[revTPSS] TiTaCN (space group R3m, No. 160): volume = 10 Å³/atom